DFT results

The (101) surface of CuHg2GaSe4 in I-42m was studied in RPBE (remark: relaxed again to a volume 10% larger than its try's), where its H2O adsorption energy (RPBE) equals -0.22 eV.

Within RPBE, a (1 1 2)-oriented ordered Mg0.5Zn0.5S surface in P-4m2 is found to have a H2O adsorption energy (RPBE) of -0.90 eV.